Calculated properties

[r²SCAN] MgV2Te4 (C2/m): density = 5.825 g/cm³, mean distance to the nearest neighbour = 2.761 Å, lattice constant a = 14.83 Å, lattice constant b = 4.002 Å, lattice constant c = 6.759 Å, β of the conventional cell = 115.2 °
[PET-OMat-S (machine-learned potential)] WSnS2Te2 (C2): volume = 39.9 Å³/atom
[PBEsol] Zn5Cd3S5Se3 (No. 156), keeping the Mg3Zn5S5Se3 lattice: lowest optical phonon at the zone centre (negative if imaginary) = 22.21 cm⁻¹
[r2SCAN+SOC] Ta5NbC4 (P4/m): volume = 12.0 Å³/atom
[HSE06] Ni7Ge (Fm-3m): calculated band gap = 0.00 eV
[r²SCAN] CaLaZnSbO6 (Cm): energy of formation = -2.54 eV/atom
[PBEsol] Cs2OsO2F4 (C2/m), +1.2% uniaxial strain along [001]: energy relative to the unstrained cell = 0.171 meV/atom, uniaxial stress, positive in tension = 0.239 GPa
[PBEsol] VMn2 (I4/mmm): elastic constant C13 = 168.7 GPa, elastic constant C33 = 480.9 GPa, elastic constant C44 = 100.6 GPa, Poisson's ratio (Hill average) = 0.307, longitudinal speed of sound in a polycrystal = 7.387 km/s, transverse speed of sound in a polycrystal = 3.902 km/s
[HSE06] GaInB2N4 (No. 121), under 1.5 GPa: calculated smallest direct gap = 3.334 eV
[r²SCAN] Al2SrTe4 (No. 97), keeping the CaAl2Te4 lattice: mean distance to the nearest neighbour = 2.743 Å, mean distance from the Sr site to its 8 nearest neighbours = 3.459 Å
[PET-MAD-S 1.6 (machine-learned potential)] ZnCd2BeTe4 (No. 160): volume = 30.2 Å³/atom
[PBEsol] Al2InSc2N5 (No. 166), -2.4% equibiaxial strain in (0001): volume = 9.9 Å³/atom
[HSE06] InBi2ScO6 (No. 146): calculated band gap = 4.10 eV
[LDA] Al2NP (No. 31), keeping the Ga2NP lattice: calculated band gap = 0.16 eV
[PET-OMat-S (machine-learned potential)] LiScC (F-43m), -1% uniaxial strain along [111]: energy relative to the unstrained cell = 0.494 meV/atom, uniaxial stress, positive in tension = -1.203 GPa
[r²SCAN] magnesium scandium selenide (No. 121), keeping the MgAl2Se4 lattice (remark: without LO-TO splitting): top optical phonon = 352 cm-1
[DSH] GaO (Immm): calculated smallest direct gap = 3.884 eV
[r²SCAN] Fe6SiGe2 (P-62m): bulk modulus = 175 GPa
[SevenNet-l3i5+D3(BJ) (machine-learned potential)] AlYO2S (No. 99) (remark: without LO-TO splitting): top optical phonon = 639 cm-1
[PBEsol] Al4NP3 (No. 156): volume = 17.7 Å³/atom
[BLYP] PdTa (No. 129): volume = 17.5 Å³/atom
[MACE-MPA-0 (machine-learned potential)] GaPt4Si (No. 123): elastic constant C44 = 40.43 GPa, Poisson's ratio (Hill average) = 0.401, longitudinal speed of sound in a polycrystal = 3.858 km/s, transverse speed of sound in a polycrystal = 1.569 km/s, elastic Debye temperature = 209.2 K
[HISS] ZrTlS2Cl (No. 11): calculated band gap = 2.29 eV
[PBEsol] ZrSc2S4 (No. 65): lowest optical phonon at the zone centre (negative if imaginary) = 117.8 cm⁻¹, electron-phonon coupling constant λ = 0.511, electrons' mean free path at 300 K = 4.231 nm